DFT results

[GGA-PBEsol] Ta2VMo3(101) (P4/mmm), 9.0 Å slab: work function = 3.86 eV
[HSE] HfIr8(110) (I4/mmm), 11.6 Å slab: work function = 5.22 eV
[HISS] TiF (R-3m), two-dimensional crystal, 4 monolayers: work function = 3.77 eV
[optB88-vdW] Hf3NbC2Si2(11-20) (P3m1), 6.4 Å slab: work function = 3.63 eV
[GGA-PBEsol] Ir4Rh(110) (I4/m), 8.5 Å slab: work function = 5.22 eV
[HSE] Hf2Pt2InSb(110) (I-42d), 6.7 Å slab: work function = 4.28 eV
[HSE] ZrRuCoGa(110) (F-43m), 6.5 Å slab: work function = 3.96 eV
[r²SCAN] Y4AsTe3 (I4/mmm), (100) surface, 15.0 Å film: work function = 2.90 eV
[GGA-PBEsol] Mg5MnPt6(001) (Immm), 12.4 Å slab: work function = 4.13 eV
[mBEEF] ZrNi2Si2(100) (I4/mmm), 11.2 Å slab: work function = 4.69 eV
[optB88-vdW] PdNb2S6 (C2/m), two-dimensional crystal, 2 monolayers: work function = 5.90 eV
[GGA-PBEsol] BaVSn2F8(010) (P-1), 16.5 Å slab: work function = 2.63 eV